First-principles data

Al$_{3}$CoMn$_{2}$ in P4/mmm was studied in LDA, where its D(E) averaged from about 0.2 eV below to about 0.2 eV above E$_{F}$ equals 0.471 states/eV per atom, its spin polarisation near the Fermi level equals -26.54 % and its largest local spin magnetic moment μ$_{spin}$ equals 2.293 μB.
Within rSCAN, FeCeGe$_{3}$ in I4mm (remark: doubtful: the average over energy may be far from the value at the Fermi level itself, and can even change the other way) is found to have a D(E) averaged from about 0.2 eV below to about 0.2 eV above E$_{F}$ of 0.907 states/eV per atom.
WV2 in Fd-3m was studied in GGA-PBEsol, where its D(E) averaged from about 0.2 eV below to about 0.2 eV above E$_{F}$ equals 0.543 states/eV per atom, its Voigt–Reuss–Hill shear modulus equals 100.4 GPa, its E$_{VRH}$ equals 265.7 GPa, its c$_{11}$ equals 393.4 GPa, its c$_{12}$ equals 179.4 GPa and its c$_{44}$ equals 96.22 GPa.
HfRu$_{2}$Ge$_{2}$ in I4/mmm (cell parameters taken from Co$_{2}$HfGe$_{2}$) was studied in WC, where its D(E) averaged from about 0.2 eV below to about 0.2 eV above E$_{F}$ equals 0.703 states/eV per atom.
MoWNb$_{2}$ in P4mm was studied in r²SCAN, where its D(E) averaged from about 0.2 eV below to about 0.2 eV above E$_{F}$ equals 0.578 states/eV per atom, its mean Fermi speed equals 7.494 10⁵ m/s, its directionally averaged bare plasma frequency equals 7.774 eV, its ab-plane unscreened plasma frequency equals 7.919 eV, its c-axis Drude plasma frequency equals 7.473 eV and its ρ × λ (directional average) equals 7.235 10⁻¹⁶ Ω m².
Within PBEsol+SOC, CaRu2Sb2 in I4/mmm (on the lattice of LaRu2Sb2) is found to have a D(E) averaged from about 0.2 eV below to about 0.2 eV above E$_{F}$ of 0.364 states/eV per atom.
Ca4La4IrRu in I4/mmm (+1% biaxial strain in the (001) plane) was studied in GGA-PBEsol, where its D(E) averaged from about 0.2 eV below to about 0.2 eV above E$_{F}$ equals 0.866 states/eV per atom, its strain energy per atom equals 1.656 meV atom⁻¹ and its half-trace of the in-plane stress tensor (compression negative) equals 0.859 GPa.
Within HSE, RuSrP in P4/nmm is found to have a D(E) averaged from about 0.2 eV below to about 0.2 eV above E$_{F}$ of 0.428 states/eV per atom, a Voigt–Reuss–Hill shear modulus of 33.18 GPa, an E$_{VRH}$ of 80.27 GPa, a c$_{11}$ of 164.3 GPa, a c$_{12}$ of 43.72 GPa and a c$_{13}$ of 14.12 GPa.
Within r²SCAN+SOC, Ta$_{4}$N$_{3}$ in I4/mmm (uniaxial ε_[001] = +2.4%, ε$_{⊥}$ = 0) is found to have a D(E) averaged from about 0.2 eV below to about 0.2 eV above E$_{F}$ of 0.266 states/eV per atom, a strain energy per atom of 12.05 meV atom⁻¹ and a uniaxial normal stress (compression negative) of 12.94 GPa.
Within r²SCAN, SiGe$_{4}$C in P3m1 (+1.5% uniaxial deformation along [1$\bar{1}$00]) is found to have a D(E) averaged from about 0.2 eV below to about 0.2 eV above E$_{F}$ of 0.072 states/eV per atom, a strain energy per atom of 1.767 meV atom⁻¹ and a uniaxial normal stress (compression negative) of 2.030 GPa.
W$_{2}$TiTa in P2/m was studied in r²SCAN, where its D(E) averaged from about 0.2 eV below to about 0.2 eV above E$_{F}$ equals 1.034 states/eV per atom, its mean Fermi speed equals 4.109 10⁵ m/s, its directionally averaged bare plasma frequency equals 6.531 eV and its ρ × λ (directional average) equals 6.439 10⁻¹⁶ Ω m².
Within MS1, Ti2InSi in P4/mmm is found to have a D(E) averaged from about 0.2 eV below to about 0.2 eV above E$_{F}$ of 0.463 states/eV per atom.
Within TPSS, Al$_{2}$Y in P6/mmm ((0001) in-plane biaxial strain of +1%) is found to have a D(E) averaged from about 0.2 eV below to about 0.2 eV above E$_{F}$ of 0.405 states/eV per atom, a mean Fermi speed of 5.773 10⁵ m/s and a half-trace of the in-plane stress tensor (compression negative) of 1.467 GPa.
Al$_{6}$PdCa in P4/mmm was studied in HSE, where its D(E) averaged from about 0.2 eV below to about 0.2 eV above E$_{F}$ equals 0.257 states/eV per atom, its Voigt–Reuss–Hill shear modulus equals 38.86 GPa, its E$_{VRH}$ equals 100.3 GPa, its c$_{11}$ equals 139.5 GPa, its c$_{12}$ equals 21.88 GPa and its c$_{13}$ equals 72.47 GPa.
FeVSb in P6$_{3}$/mmc (+1.5% uniaxial deformation along [1$\bar{1}$00]) was studied in MS-PBEl, where its D(E) averaged from about 0.2 eV below to about 0.2 eV above E$_{F}$ equals 0.693 states/eV per atom.
Within HISS+SOC, AuPtCaSr in F$\bar{4}$3m is found to have a D(E) averaged from about 0.2 eV below to about 0.2 eV above E$_{F}$ of 0.424 states/eV per atom and a mean Fermi speed of 7.238 10⁵ m/s.
Within SCAN, AlGa$_{2}$PtLa in Imm2 is found to have a D(E) averaged from about 0.2 eV below to about 0.2 eV above E$_{F}$ of 0.454 states/eV per atom.
BiBaAs in P2$_{1}$/m was studied in mBEEF (remark: doubtful), where its D(E) averaged from about 0.2 eV below to about 0.2 eV above E$_{F}$ equals 0.319 states/eV per atom.
Al$_{3}$InN$_{3}$P in Amm2 (cell parameters taken from GaAl$_{3}$N$_{3}$P) was studied in GGA-PBEsol, where its D(E) averaged from about 0.2 eV below to about 0.2 eV above E$_{F}$ equals 0.097 states/eV per atom.
Within HSE, Al$_{3}$NiCo$_{2}$ in C2/m ((001) in-plane biaxial strain of -1.5%) is found to have a D(E) averaged from about 0.2 eV below to about 0.2 eV above E$_{F}$ of 0.218 states/eV per atom, a strain energy per atom of 4.694 meV atom⁻¹ and a half-trace of the in-plane stress tensor (compression negative) of -4.426 GPa.
Pt5Ga in C2/m was studied in HSE, where its D(E) averaged from about 0.2 eV below to about 0.2 eV above E$_{F}$ equals 0.624 states/eV per atom.
Within r²SCAN, ZnPd$_{7}$ in Fm$\bar{3}$m (cell parameters taken from Au$_{7}$Zn) is found to have a D(E) averaged from about 0.2 eV below to about 0.2 eV above E$_{F}$ of 1.708 states/eV per atom.
Ga$_{2}$CdNb in P4/mmm was studied in HSE, where its D(E) averaged from about 0.2 eV below to about 0.2 eV above E$_{F}$ equals 0.455 states/eV per atom and its mean Fermi speed equals 5.441 10⁵ m/s.
Within mBEEF, MoZr$_{4}$ in I4/m (cell parameters taken from Ti$_{4}$Mo) is found to have a D(E) averaged from about 0.2 eV below to about 0.2 eV above E$_{F}$ of 1.030 states/eV per atom.